Simulation summary

YPd5Hg2 (space group I4/mmm, tetragonal) was studied in DFT (r2SCAN), where its formation enthalpy equals -0.52 eV per atom.